| crystal | space group | system | theory | result |
|---|---|---|---|---|
| orthorhombic W3ReS4Se4 | Pmm2 | neutral sulfur-on-selenium antisite defect (site 2 of 2), 24-atom supercell | rVV10 | density of electronic states g(E) within roughly 0.4 eV on either side of the Fermi level 0.251 states/eV per atom; degree of spin polarisation around E_F 5.06 %; cell spin magnetic moment 0.569 μ_B; maximum local spin moment 0.199 μ_B |
| L12 Mn3Pt | Pm-3m | Sn substituting for Pt, 25% Sn | WC | density of electronic states g(E) within roughly 0.4 eV on either side of the Fermi level 1.126 states/eV per atom; degree of spin polarisation around E_F -28.41 %; cell spin magnetic moment 43.62 μ_B; maximum local spin moment 3.519 μ_B |
| cubic ScRhCoIn | F-43m | neutral scandium-on-rhodium antisite defect, 32-atom supercell | r2SCAN+rVV10 | density of electronic states g(E) within roughly 0.4 eV on either side of the Fermi level 0.463 states/eV per atom; degree of spin polarisation around E_F 5.62 %; cell spin magnetic moment 2.851 μ_B; maximum local spin moment 1.158 μ_B |
| L12 TaCo3 | Pm-3m | - | LDA | density of electronic states g(E) within roughly 0.4 eV on either side of the Fermi level 1.137 states/eV per atom |